Calculations on ordered LuInSe2.5S0.5 (No. 8) with optB88-vdW yield a formation energy per atom of -1.23 eV/atom. With PET-OMAD-S+D3(BJ) (machine-learned potential), we obtain for TlZnInI2Br4 (No. 5) an atomic volume of 32.0 A^3/atom. With revM11, we obtain for KICl2 (P63/mmc) a calculated band gap Eg of 8.28 eV. With HSE03, we obtain for In3Ga2Tl2P7 (No. 160) a calculated band gap Eg of 0.55 eV.